C (space group Fd-3m), Al on C's site next to Sn on C's site, charge 0, spin 1/2, about Cs symmetry, nucleus: C with 4 C at 1.48 to 1.59 Å, 2.3 Å from the atom with the most spin, mean of 2 alike
functional: DFT-HSE06
smallest-magnitude principal value of the ¹³C hyperfine tensor: 31.2 MHz
intermediate-magnitude principal value of the ¹³C hyperfine tensor: 31.6 MHz
largest-magnitude principal component of the carbon-13 HFC tensor: 37.1 MHz
core-polarization contribution to the ¹³C isotropic hyperfine coupling constant: -0.92 MHz